Computed values

formula  method  Ru-H distance in the transition state (breaking bond) [Å]  magnitude of the transition state's imaginary frequency (rigid slab) [cm-1]  net Bader charge on the adsorbate in the transition state [e]  zero-point correction to the forward barrier [eV]
bond-breaking step that turns adsorbed RuH2(PF3)2 into adsorbed RuH(PF3)2 plus hydrogen adatom on Al/Ru-terminated RuAl(110)  rev-vdW-DF2  2.10  180  -1.10  -0.06